Relaxed structures from a DFT study of interstitial C near the interface of Al2O3 on 4H-SiC(0001)

They can include metastable forms and reference structures, such as a clean host or a free molecule. Learned potentials proposed many of the starting structures, and made any amorphous part.

A periodic cell (Al50C76H4O81Si75), relaxed in r2SCAN:
286
Lattice="11.0974 0 0 -0.4268 11.0892 0 0.2194 0.2714 24.2736" pbc="T T T"
C 8.16 0.782 0.124
C 10.312 3.056 0.203
C 7.302 3.738 0.216
C 4.267 4.424 0.175
C 6.468 6.646 0.222
C 0.42 8.183 0.223
C 8.665 8.898 0.234
C 5.565 9.617 0.18
C 0.039 0.068 0.3
C 5.16 1.501 0.318
C 3.404 7.497 0.277
C 2.57 10.459 0.289
C 2.2 2.316 0.373
C 1.274 5.211 0.356
C 9.442 5.964 0.422
Si 6.47 0.251 0.8
Si 8.591 2.504 0.781
Si 5.595 3.256 0.835
Si 4.722 6.175 0.755
Si 6.877 8.39 0.776
Si 8.981 10.665 0.845
Si 0.445 1.82 0.875
Si 7.713 5.437 0.897
Si 1.685 6.99 0.864
Si 3.905 9.19 0.897
Si 0.857 9.878 0.886
Si 3.477 1.055 0.981
Si 2.623 4.035 0.991
Si 10.688 4.717 1.029
Si 9.891 7.683 0.983
C 6.456 0.28 2.724
C 8.59 2.506 2.721
C 5.591 3.252 2.747
C 4.722 6.209 2.703
C 6.894 8.424 2.706
C 3.462 1.041 2.828
C 0.482 1.785 2.775
C 2.606 4.007 2.842
C 7.719 5.458 2.785
C 1.736 6.944 2.774
C 9.866 7.688 2.839
C 3.877 9.185 2.775
C 0.903 9.905 2.778
C 9.01 10.648 2.75
C 10.708 4.721 2.868
Si 5.174 7.93 3.349
Si 1.746 0.539 3.414
Si 9.86 1.285 3.383
Si 6.882 2.012 3.356
Si 3.902 2.771 3.429
Si 8.987 4.221 3.418
Si 6.006 4.979 3.38
Si 3.035 5.739 3.41
Si 8.146 7.189 3.4
Si 2.175 8.669 3.405
Si 10.288 9.421 3.409
Si 7.304 10.145 3.368
Si 4.332 10.892 3.407
Si 0.899 3.494 3.452
Si 0.046 6.457 3.451
C 1.755 0.536 5.309
C 9.868 1.285 5.288
C 6.878 2.014 5.271
C 3.897 2.758 5.318
C 0.906 3.493 5.333
C 9.003 4.235 5.306
C 6.014 4.979 5.284
C 3.036 5.721 5.309
C 0.048 6.454 5.331
C 8.149 7.196 5.296
C 5.169 7.93 5.267
C 2.181 8.665 5.302
C 10.296 9.418 5.297
C 7.304 10.146 5.272
C 4.32 10.887 5.299
Si 6.455 0.288 5.902
Si 3.465 1.028 5.925
Si 0.479 1.767 5.935
Si 8.581 2.513 5.907
Si 5.609 3.253 5.913
Si 2.616 3.991 5.94
Si 10.715 4.726 5.941
Si 7.723 5.471 5.915
Si 4.744 6.21 5.917
Si 1.755 6.943 5.941
Si 9.86 7.693 5.921
Si 6.871 8.427 5.908
Si 3.889 9.158 5.914
Si 0.905 9.896 5.928
Si 9.013 10.644 5.899
C 6.453 0.284 7.798
C 3.47 1.023 7.817
C 0.492 1.764 7.825
C 8.586 2.521 7.791
C 5.617 3.255 7.808
C 2.622 3.98 7.832
C 10.72 4.727 7.828
C 7.734 5.477 7.801
C 4.745 6.205 7.809
C 1.753 6.931 7.83
C 9.86 7.697 7.803
C 6.867 8.428 7.803
C 3.88 9.154 7.814
C 0.91 9.883 7.818
C 9.019 10.643 7.781
Si 8.175 0.792 8.383
Si 5.179 1.53 8.416
Si 10.295 2.994 8.435
Si 7.322 3.766 8.447
Si 4.333 4.478 8.447
Si 9.438 5.98 8.442
Si 6.453 6.698 8.439
Si 3.458 7.424 8.449
Si 8.576 8.925 8.429
Si 5.579 9.643 8.438
Si 10.731 11.117 8.426
Si 2.206 2.254 8.468
Si 1.337 5.202 8.465
Si 0.468 8.157 8.459
Si 2.606 10.393 8.459
C 8.177 0.801 10.25
C 5.195 1.537 10.309
C 10.295 2.983 10.321
C 4.345 4.463 10.348
C 9.45 6 10.317
C 6.453 6.704 10.323
C 3.44 7.402 10.342
C 8.559 8.94 10.318
C 10.736 11.102 10.306
C 2.233 2.242 10.399
C 7.339 3.792 10.367
C 1.343 5.17 10.371
C 0.466 8.135 10.364
C 5.546 9.647 10.367
C 2.595 10.394 10.373
Si 6.48 0.299 10.78
Si 0.491 1.742 10.907
Si 8.583 2.514 10.907
Si 5.652 3.257 10.94
Si 10.697 4.728 10.936
Si 4.759 6.201 10.944
Si 9.013 10.663 10.889
Si 3.525 1.009 11.007
Si 2.649 3.971 10.989
Si 7.772 5.546 11.014
Si 1.739 6.88 10.986
Si 9.832 7.718 10.987
Si 6.848 8.424 10.957
Si 3.814 9.109 10.975
Si 0.882 9.855 10.97
O 6.831 0.326 12.445
H 0.499 1.675 12.381
H 4.739 6.191 12.436
O 10.582 4.745 12.518
O 9.103 10.771 12.525
O 8.508 2.469 12.57
O 5.686 3.16 12.603
O 7.916 5.784 12.634
O 1.782 6.801 12.648
O 6.823 8.354 12.579
O 3.497 9.066 12.614
O 0.786 9.637 12.611
O 3.778 1.01 12.684
O 2.836 3.98 12.668
O 9.645 7.938 12.658
C 5.959 10.513 13.299
Al 8.031 7.431 13.504
Al 3.971 10.54 13.584
Al 9.637 1.137 13.717
Al 4.164 2.945 13.658
Al 9.468 4.153 13.715
Al 1.875 8.405 13.714
Al 10.136 9.497 13.688
Al 7.029 2.441 13.91
Al 2.574 5.418 13.966
O 10.432 2.68 14.108
O 10.504 11.158 14.399
O 7.855 3.859 14.602
O 8.448 9.179 14.621
O 8.085 1.066 14.652
O 5.373 2.093 14.732
O 4.005 4.45 14.742
O 2.566 10.071 14.67
O 2.812 7.086 14.762
O 0.316 8.676 14.802
O 2.068 1.727 14.88
O 1.306 4.584 15.006
Al 7.052 10.507 14.998
Al 1.076 11.146 14.966
Al 0.761 2.855 15.097
O 9.832 5.295 15.062
O 7.709 6.877 15.206
O 4.93 10.657 15.373
Al 8.008 5.187 15.779
Al 0.17 5.518 16.043
Al 5.037 1.216 16.281
Al 8.105 8.374 16.27
Al 3.748 9.683 16.288
Al 4.514 4.371 16.438
Al 2.832 7.175 16.529
O 10.932 2.448 16.616
Al 0.333 8.621 16.641
O 0.976 6.916 16.699
O 7.238 9.932 16.724
O 0.529 10.747 16.658
O 6.324 4.418 16.775
O 4.488 8.041 16.866
O 2.25 8.911 16.932
O 4.15 2.737 17.063
O 9.663 8.481 17.134
O 3.364 11.224 17.187
O 6.463 1.348 17.266
O 8.992 5.162 17.326
O 3.295 5.534 17.267
Al 0.16 1.043 17.625
O 0.409 4.697 17.674
O 7.259 7.41 17.694
Al 6.854 2.972 17.793
Al 10.071 3.619 17.799
Al 1.803 10.483 17.957
O 8.55 2.775 18.231
Al 5.633 7.862 18.232
Al 3.337 2.034 18.45
Al 1.956 5.134 18.438
Al 8.647 6.537 18.384
O 1.769 1.153 18.453
Al 6.993 10.563 18.451
O 9.535 11.261 18.486
O 0.501 9.133 18.635
O 5.472 9.598 18.81
Al 9.789 9.221 18.957
O 10.712 2.539 19.186
O 2.473 3.524 19.166
O 6.127 3.53 19.413
O 2.618 10.024 19.432
O 4.569 1.212 19.543
Al 9.123 1.513 19.457
O 5.356 6.536 19.543
O 9.761 7.362 19.453
O 8.033 9.431 19.483
O 7.358 0.904 19.666
O 1.674 6.421 19.675
Al 4.248 10.512 19.683
O 8.137 5.543 19.766
Al 1.691 8.431 19.857
Al 6.467 5.177 19.962
Al 1.112 2.767 20.051
Al 5.936 2.071 20.461
O 3.288 8.12 20.637
O 10.101 9.796 20.849
Al 9.413 6.338 20.927
O 1.538 1.339 21.073
O 0.711 4.125 21.145
Al 4.387 6.921 21.078
O 9.634 1.236 21.236
Al 8.436 9.24 21.288
Al 1.503 5.782 21.406
O 4.468 10.317 21.442
Al 11.151 0.273 21.5
O 1.274 9.135 21.543
O 4.451 2.564 21.649
O 3.42 5.467 21.599
O 11.017 6.844 21.724
O 8.233 7.452 21.673
O 7.204 2.383 21.832
O 6.454 5.191 21.798
O 5.683 7.909 21.879
O 9.26 4.713 22.01
Al 2.965 9.338 22.041
O 7.246 10.391 21.978
Al 3.018 1.441 22.118
Al 8.249 0.974 22.376
Al 7.661 3.992 22.522
Al 5.728 9.631 22.483
Al 3.939 4.062 22.614
Al 6.865 6.826 22.566
Al -0.033 8.489 22.575
Al 10.854 4.151 22.686
O 2.74 10.96 23.048
O 3.458 8.034 23.126
O 9.362 9.139 23.085
O 0.363 0.324 23.154
O 2.599 2.811 23.176
O 1.214 5.236 23.198
H 5.356 1.769 23.497
H 9.712 6.269 23.608

A periodic cell (Al50C76H4O81Si75, charge +1, net moment 1 μB), relaxed in r2SCAN:
286
Lattice="11.0974 0 0 -0.4268 11.0892 0 0.2194 0.2714 24.2736" pbc="T T T"
C 8.167 0.779 0.123
C 10.315 3.057 0.214
C 7.305 3.73 0.213
C 4.272 4.419 0.172
C 6.474 6.638 0.224
C 0.428 8.185 0.211
C 5.575 9.611 0.178
C 0.045 0.069 0.293
C 5.165 1.497 0.312
C 3.417 7.489 0.267
C 8.669 8.895 0.255
C 2.575 10.455 0.288
C 2.203 2.315 0.375
C 1.279 5.212 0.365
C 9.449 5.96 0.423
Si 6.475 0.247 0.802
Si 8.596 2.502 0.789
Si 5.599 3.251 0.837
Si 4.73 6.169 0.761
Si 6.881 8.382 0.786
Si 0.448 1.819 0.879
Si 7.721 5.431 0.9
Si 1.694 6.991 0.862
Si 3.913 9.185 0.894
Si 0.862 9.877 0.886
Si 8.989 10.664 0.854
Si 3.482 1.052 0.98
Si 2.627 4.035 0.995
Si 10.693 4.718 1.043
Si 9.903 7.678 0.987
C 6.463 0.278 2.723
C 8.594 2.503 2.724
C 5.597 3.25 2.746
C 4.729 6.207 2.703
C 6.901 8.421 2.71
C 3.468 1.039 2.824
C 0.486 1.784 2.775
C 2.612 4.007 2.842
C 7.726 5.454 2.787
C 1.745 6.947 2.771
C 9.875 7.688 2.841
C 3.884 9.183 2.771
C 0.907 9.905 2.777
C 9.016 10.648 2.754
C 10.712 4.722 2.876
Si 1.751 0.54 3.413
Si 9.864 1.284 3.388
Si 6.887 2.009 3.361
Si 3.908 2.771 3.428
Si 8.991 4.217 3.427
Si 6.013 4.978 3.382
Si 3.042 5.741 3.41
Si 8.154 7.186 3.403
Si 5.181 7.929 3.353
Si 2.182 8.672 3.406
Si 10.293 9.423 3.415
Si 7.31 10.144 3.374
Si 4.339 10.891 3.407
Si 0.905 3.493 3.453
Si 0.055 6.459 3.454
C 1.761 0.539 5.305
C 9.871 1.283 5.291
C 6.882 2.012 5.274
C 3.901 2.761 5.312
C 0.913 3.494 5.33
C 9.007 4.229 5.316
C 6.019 4.979 5.285
C 3.046 5.726 5.306
C 0.058 6.456 5.333
C 8.157 7.195 5.298
C 5.179 7.932 5.269
C 2.191 8.67 5.303
C 10.3 9.423 5.305
C 7.31 10.145 5.279
C 4.327 10.889 5.299
Si 6.461 0.287 5.912
Si 3.472 1.032 5.921
Si 0.483 1.768 5.929
Si 8.583 2.503 5.918
Si 5.612 3.252 5.912
Si 2.622 3.996 5.931
Si 10.722 4.726 5.938
Si 7.728 5.47 5.917
Si 4.753 6.214 5.92
Si 1.768 6.948 5.939
Si 9.867 7.694 5.92
Si 6.88 8.426 5.915
Si 3.903 9.162 5.919
Si 0.913 9.901 5.926
Si 9.013 10.648 5.914
C 6.454 0.282 7.807
C 3.474 1.034 7.809
C 0.491 1.768 7.816
C 8.584 2.503 7.81
C 5.617 3.255 7.803
C 2.626 3.992 7.82
C 10.728 4.725 7.823
C 7.741 5.476 7.806
C 4.758 6.215 7.817
C 1.77 6.939 7.826
C 9.871 7.697 7.802
C 6.881 8.426 7.812
C 3.902 9.164 7.822
C 0.92 9.892 7.816
C 9.014 10.648 7.806
Si 8.148 0.779 8.439
Si 5.186 1.527 8.427
Si 2.204 2.267 8.444
Si 10.294 2.992 8.431
Si 7.32 3.757 8.433
Si 4.337 4.486 8.435
Si 9.451 5.976 8.43
Si 0.482 8.162 8.44
Si 8.588 8.922 8.436
Si 2.626 10.404 8.446
Si 10.734 11.125 8.421
Si 1.342 5.214 8.454
Si 6.467 6.702 8.452
Si 3.474 7.441 8.455
Si 5.608 9.649 8.467
C 8.129 0.774 10.347
C 5.189 1.539 10.306
C 10.286 2.981 10.317
C 7.331 3.769 10.343
C 4.341 4.48 10.334
C 9.466 5.991 10.306
C 0.49 8.147 10.342
C 8.588 8.931 10.329
C 10.743 11.112 10.305
C 2.213 2.276 10.36
C 1.344 5.2 10.362
C 6.48 6.697 10.357
C 3.467 7.435 10.361
C 5.602 9.636 10.393
C 2.63 10.418 10.359
Si 0.491 1.758 10.897
Si 8.572 2.497 10.896
Si 5.633 3.258 10.915
Si 10.71 4.722 10.935
Si 0.925 9.874 10.899
Si 9.015 10.659 10.893
Si 6.412 0.284 10.998
Si 3.5 1.067 10.968
Si 2.638 4 10.953
Si 7.792 5.491 10.959
Si 4.77 6.207 10.95
Si 1.766 6.909 10.971
Si 9.868 7.709 10.955
Si 6.899 8.415 11.011
Si 3.885 9.153 10.973
H 0.514 1.704 12.371
H 4.744 6.187 12.444
O 10.603 4.706 12.52
O 9.127 10.743 12.537
O 6.178 0.301 12.629
O 8.472 2.465 12.566
O 5.64 3.221 12.585
O 2.791 4.035 12.637
O 8.002 5.582 12.61
O 1.848 6.875 12.64
O 9.735 7.881 12.649
O 7.006 8.246 12.645
O 3.742 9.25 12.635
O 0.893 9.659 12.551
O 3.644 1.166 12.653
Al 8.163 7.159 13.418
Al 10.394 9.541 13.522
Al 4.216 10.847 13.471
Al 4.048 2.97 13.577
Al 9.604 1.114 13.732
Al 9.397 4.11 13.65
Al 2.029 8.494 13.697
Al 6.921 2.441 13.796
Al 2.565 5.471 13.931
O 10.388 2.664 14.12
O 10.584 11.191 14.333
O 8.012 1.148 14.642
O 7.772 3.84 14.585
O 8.792 9.175 14.566
C 7.606 9.551 14.591
O 2.667 10.179 14.6
O 5.199 2.076 14.655
O 3.961 4.473 14.724
O 2.879 7.138 14.743
O 0.428 8.739 14.749
O 2.103 1.794 14.919
Al 1.146 11.196 14.945
O 1.284 4.618 14.969
O 9.789 5.258 15.028
Al 0.74 2.88 15.075
O 7.788 6.9 15.184
O 5.037 10.638 15.189
Al 7.997 5.163 15.746
Al 6.708 11.169 15.726
Al 0.142 5.535 15.993
Al 3.77 9.682 16.107
Al 4.789 1.37 16.221
Al 4.469 4.428 16.414
Al 7.979 8.369 16.372
Al 2.82 7.207 16.503
O 10.945 2.429 16.614
O 0.955 6.938 16.639
Al 0.327 8.652 16.592
O 0.546 10.748 16.624
O 6.276 4.434 16.752
O 2.27 8.935 16.847
O 6.435 1.396 16.895
O 4.504 8.071 16.85
O 7.328 10.06 16.989
O 4.103 2.8 17.12
O 9.625 8.5 17.101
O 3.41 11.191 17.054
O 8.934 5.122 17.312
O 3.264 5.574 17.264
Al 0.201 1.023 17.621
O 0.371 4.722 17.637
Al 6.843 2.965 17.699
O 7.211 7.401 17.723
Al 10.054 3.6 17.757
Al 1.864 10.482 17.88
O 8.532 2.69 18.128
Al 5.554 7.802 18.27
O 1.826 1.148 18.401
Al 1.905 5.178 18.424
Al 8.622 6.487 18.389
Al 3.306 2.122 18.543
O 0.534 9.091 18.595
O 9.624 11.23 18.551
Al 7.066 10.362 18.748
O 5.5 9.505 18.93
Al 9.857 9.145 18.991
O 10.681 2.574 19.183
O 2.413 3.57 19.193
Al 9.136 1.489 19.417
O 6.137 3.477 19.356
O 9.792 7.279 19.418
O 2.639 10.024 19.367
O 4.595 1.194 19.481
O 5.324 6.476 19.549
O 7.351 0.861 19.584
O 8.132 9.299 19.616
O 1.679 6.449 19.679
Al 4.253 10.483 19.701
O 8.11 5.514 19.768
Al 1.74 8.428 19.833
Al 6.444 5.127 19.96
Al 1.05 2.821 20.092
Al 5.913 2.061 20.46
O 3.36 8.152 20.593
Al 9.423 6.298 20.928
O 10.171 9.737 20.91
O 1.52 1.36 21.048
Al 4.388 6.917 21.11
O 9.617 1.202 21.205
O 0.672 4.165 21.162
Al 1.493 5.803 21.424
Al 8.504 9.191 21.412
Al 11.146 0.274 21.49
O 1.333 9.092 21.521
O 4.487 10.341 21.456
O 4.422 2.558 21.608
O 3.402 5.471 21.606
O 11.014 6.845 21.726
O 8.269 7.401 21.712
O 7.198 2.354 21.8
O 6.435 5.154 21.792
O 5.719 7.898 21.865
O 9.247 4.691 22.006
Al 2.996 9.334 22.049
O 7.264 10.377 21.966
Al 2.987 1.438 22.128
Al 8.257 0.96 22.386
Al 7.653 3.966 22.523
Al 5.747 9.617 22.488
Al 3.932 4.062 22.617
Al 6.872 6.793 22.573
Al -0.009 8.504 22.552
Al 10.839 4.176 22.719
O 2.728 10.954 23.039
O 0.365 0.338 23.143
O 3.494 8.011 23.104
O 9.369 9.14 23.108
O 2.595 2.815 23.173
O 1.212 5.244 23.208
H 5.361 1.761 23.491
H 9.719 6.276 23.609

A periodic cell (Al50C76H4O81Si75, charge +1, net moment 1 μB), relaxed in r2SCAN:
286
Lattice="11.0974 0 0 -0.4268 11.0892 0 0.2194 0.2714 24.2736" pbc="T T T"
C 8.168 0.776 0.125
C 10.318 3.053 0.212
C 7.308 3.727 0.208
C 4.273 4.417 0.171
C 6.475 6.636 0.224
C 0.43 8.18 0.217
C 5.577 9.608 0.18
C 0.046 0.066 0.298
C 5.168 1.495 0.31
C 3.42 7.49 0.265
C 8.671 8.89 0.259
C 2.576 10.454 0.282
C 2.204 2.313 0.376
C 1.283 5.208 0.363
C 9.452 5.956 0.42
Si 6.477 0.244 0.8
Si 8.6 2.5 0.783
Si 5.602 3.249 0.832
Si 4.731 6.167 0.757
Si 6.884 8.38 0.784
Si 0.451 1.817 0.879
Si 7.724 5.429 0.893
Si 1.698 6.987 0.859
Si 3.914 9.184 0.891
Si 0.865 9.874 0.883
Si 8.991 10.661 0.853
Si 3.485 1.05 0.975
Si 2.631 4.032 0.996
Si 10.699 4.715 1.037
Si 9.906 7.673 0.988
C 6.47 0.277 2.721
C 8.603 2.503 2.719
C 5.604 3.25 2.742
C 4.736 6.206 2.7
C 6.908 8.419 2.707
C 3.475 1.038 2.821
C 0.494 1.783 2.775
C 2.62 4.005 2.843
C 7.734 5.453 2.78
C 1.754 6.944 2.768
C 9.883 7.683 2.839
C 3.89 9.182 2.768
C 0.917 9.904 2.773
C 9.024 10.646 2.752
C 10.722 4.72 2.871
Si 5.189 7.927 3.346
Si 1.759 0.538 3.41
Si 9.875 1.284 3.382
Si 6.896 2.01 3.351
Si 3.917 2.769 3.424
Si 9.002 4.218 3.417
Si 6.022 4.978 3.374
Si 3.05 5.738 3.409
Si 8.163 7.184 3.397
Si 2.189 8.669 3.401
Si 10.304 9.419 3.407
Si 7.319 10.142 3.366
Si 4.346 10.89 3.401
Si 0.914 3.491 3.452
Si 0.065 6.456 3.451
C 1.772 0.536 5.303
C 9.887 1.285 5.285
C 6.897 2.014 5.265
C 3.915 2.759 5.311
C 0.925 3.492 5.332
C 9.023 4.235 5.303
C 6.034 4.982 5.277
C 3.057 5.723 5.306
C 0.072 6.454 5.33
C 8.172 7.195 5.291
C 5.19 7.931 5.261
C 2.201 8.667 5.298
C 10.316 9.417 5.294
C 7.324 10.145 5.27
C 4.338 10.888 5.293
Si 6.475 0.287 5.891
Si 3.482 1.03 5.914
Si 0.498 1.767 5.932
Si 8.602 2.515 5.898
Si 5.629 3.257 5.899
Si 2.635 3.992 5.932
Si 10.736 4.727 5.936
Si 7.745 5.472 5.908
Si 4.765 6.214 5.912
Si 1.779 6.946 5.938
Si 9.883 7.692 5.917
Si 6.893 8.424 5.901
Si 3.911 9.159 5.906
Si 0.924 9.898 5.923
Si 9.035 10.643 5.893
C 6.477 0.286 7.791
C 3.488 1.028 7.806
C 0.512 1.765 7.826
C 8.611 2.524 7.783
C 5.64 3.265 7.793
C 2.643 3.985 7.824
C 10.746 4.728 7.824
C 7.764 5.479 7.793
C 4.772 6.214 7.807
C 1.783 6.938 7.828
C 9.89 7.697 7.799
C 6.897 8.422 7.796
C 3.908 9.158 7.807
C 0.934 9.89 7.813
C 9.047 10.642 7.776
Si 8.206 0.794 8.357
Si 5.196 1.542 8.382
Si 10.32 2.998 8.431
Si 7.348 3.771 8.43
Si 4.352 4.489 8.428
Si 9.468 5.98 8.437
Si 6.486 6.693 8.44
Si 3.488 7.434 8.45
Si 8.605 8.923 8.423
Si 5.613 9.633 8.424
Si 2.633 10.394 8.445
Si -0.342 11.12 8.431
Si 2.225 2.261 8.459
Si 1.36 5.211 8.456
Si 0.498 8.165 8.45
C 8.221 0.809 10.232
C 5.208 1.564 10.277
C 10.319 2.989 10.322
C 7.366 3.795 10.348
C 4.36 4.482 10.326
C 9.49 5.999 10.313
C 6.496 6.69 10.328
C 8.598 8.939 10.306
C 10.76 11.108 10.325
C 2.253 2.254 10.395
C 1.371 5.189 10.363
C 3.481 7.426 10.357
C 0.506 8.15 10.353
C 5.601 9.642 10.355
C 2.631 10.398 10.355
Si 6.513 0.32 10.661
Si 0.511 1.752 10.92
Si 8.604 2.519 10.886
Si 5.668 3.289 10.891
Si 10.733 4.731 10.942
Si 4.797 6.211 10.944
Si 9.032 10.656 10.887
Si 3.541 1.012 10.973
Si 2.667 3.991 10.962
Si 7.825 5.536 11.025
Si 1.772 6.902 10.972
Si 9.877 7.721 10.968
Si 6.906 8.403 10.976
Si 3.872 9.139 10.974
Si 0.922 9.866 10.966
H 0.517 1.702 12.396
H 4.771 6.18 12.434
O 8.463 2.441 12.55
O 10.65 4.706 12.529
O 8.999 10.78 12.525
C 6.537 0.482 12.572
O 3.796 0.986 12.639
O 5.673 3.271 12.568
O 1.805 6.84 12.645
O 9.737 7.917 12.624
O 6.92 8.239 12.571
O 3.635 9.164 12.635
O 0.864 9.673 12.615
O 2.837 4.041 12.654
O 8.055 5.678 12.664
O 5.787 10.563 13.141
Al 4.179 3.174 13.614
Al 8.111 7.421 13.57
Al 3.916 10.648 13.619
Al 9.546 1.123 13.738
Al 9.398 4.223 13.666
Al 1.887 8.441 13.717
Al 10.092 9.463 13.708
Al 6.955 2.48 13.799
Al 2.498 5.48 13.956
O 10.323 2.688 14.128
O 10.405 11.146 14.405
O 7.784 3.846 14.601
O 8.631 8.933 14.618
O 7.948 1.082 14.651
O 5.208 2.162 14.674
O 2.598 10.09 14.703
O 3.963 4.571 14.756
O 2.772 7.13 14.771
O 0.379 8.801 14.82
O 1.97 1.644 14.93
O 1.26 4.57 14.995
O 9.771 5.341 15.043
Al 0.976 11.051 14.964
Al 0.687 2.82 15.084
O 7.572 6.845 15.235
O 4.938 10.722 15.354
Al 7.937 5.191 15.759
Al 7.075 0.198 15.866
Al 0.12 5.518 16.023
Al 4.714 1.384 16.21
Al 8.08 8.413 16.231
Al 3.719 9.698 16.271
Al 4.436 4.457 16.46
Al 2.777 7.21 16.534
O 10.877 2.43 16.631
O 0.921 6.932 16.668
Al 0.288 8.64 16.662
O 0.464 10.709 16.687
O 6.231 4.444 16.782
O 4.465 8.073 16.86
O 7.3 10.045 16.904
O 6.358 1.454 16.951
O 2.23 8.927 16.952
O 4.019 2.815 17.093
O 3.303 11.25 17.135
O 9.625 8.467 17.184
O 8.905 5.126 17.317
O 3.231 5.585 17.293
Al 11.211 1.014 17.622
Al 6.805 3.01 17.741
O 0.345 4.712 17.664
O 7.231 7.466 17.71
Al 10.006 3.613 17.782
Al 1.77 10.491 17.967
O 8.485 2.699 18.145
Al 5.581 7.812 18.239
O 1.721 1.159 18.448
Al 1.881 5.163 18.45
Al 8.615 6.535 18.368
Al 3.255 2.081 18.514
O 9.524 11.239 18.545
O 0.511 9.104 18.663
Al 7.087 10.343 18.712
O 5.484 9.531 18.88
Al 9.833 9.107 19.032
O 10.62 2.588 19.211
O 2.394 3.551 19.19
Al 9.086 1.499 19.439
O 6.108 3.494 19.383
O 9.797 7.266 19.446
O 2.613 10.057 19.428
O 4.564 1.209 19.486
O 5.324 6.489 19.534
O 7.322 0.839 19.58
O 8.107 9.28 19.634
O 1.669 6.447 19.695
Al 4.251 10.498 19.698
O 8.101 5.535 19.754
Al 1.733 8.421 19.86
Al 6.441 5.148 19.96
Al 1.026 2.796 20.074
Al 5.878 2.066 20.47
O 3.362 8.158 20.588
Al 9.412 6.283 20.93
O 10.155 9.738 20.916
O 1.496 1.356 21.063
Al 4.389 6.918 21.091
O 9.596 1.197 21.219
O 0.677 4.151 21.159
Al 1.487 5.792 21.429
Al 8.493 9.183 21.427
Al 11.126 0.273 21.502
O 1.327 9.067 21.545
O 4.496 10.341 21.452
O 4.41 2.557 21.621
O 3.405 5.475 21.604
O 11.005 6.824 21.744
O 8.27 7.392 21.729
O 7.183 2.347 21.799
O 6.433 5.155 21.793
O 5.718 7.892 21.86
O 9.243 4.674 21.999
Al 2.996 9.341 22.041
O 7.261 10.369 21.983
Al 2.968 1.441 22.127
Al 8.239 0.954 22.392
Al 7.647 3.959 22.516
Al 5.741 9.609 22.489
Al 3.924 4.064 22.615
Al 6.866 6.789 22.574
Al -0.013 8.481 22.566
Al 10.84 4.164 22.71
O 2.73 10.957 23.035
O 0.368 0.337 23.15
O 3.503 8.027 23.105
O 9.373 9.135 23.116
O 2.588 2.817 23.177
O 1.219 5.231 23.209
H 5.361 1.758 23.49
H 9.726 6.272 23.606
